DFT results

Pb4Se3Te (Cmmm), neutral Se vacancy (site 2 of 2), 32-atom cell, from the pure elements by DFT (PBEsol) => defect formation energy 2.28 eV
MgLaZn2In (I-4m2), neutral La_In defect, 25-atom supercell, elemental reference states by optB88-vdW (remark: doubtful: it includes the strain energy of another functional's geometry) => defect formation energy 1.69 eV
(11-20) Zr3NbC2N2 surface (P-6m2), 4.8 Å thin film by HSE06 hybrid DFT => density of states within about 0.2 eV of the Fermi level 0.505 states/eV per atom
RuAl5 (I4/mcm), neutral V_Al defect (2-fold site), Ru-rich limit, 24-atom supercell by DFT (PBEsol) => defect formation energy 1.82 eV
In3Ga3Al2P8 (Pm), Si_Ga defect (site 1 of 3), 1 of 6 replaced by PBEsol+D3(BJ) (remark: doubtful) => net spin moment of the cell 0.342 μB, largest spin moment on one atom 0.030 μB
chalcopyrite magnesium silicon arsenide (I-42d), Cl_As defect, Cl doping level: 3.12% by DFT-LDA (remark: doubtful: the moment doesn't fit the electron count, so bands are partly filled on this k-mesh) => net spin moment of the cell 1.747 μB, largest spin moment on one atom 0.173 μB
(010) CaMg3Zn surface (P2_1/m), 4.3 Å thin film by HISS (remark: doubtful: it includes the strain energy of another functional's geometry) => surface energy 0.74 J/m²
YHf4Co5 (P4/mmm) by MACE-MPA-0 (machine-learned potential) => volume 16.2 Å³ per atom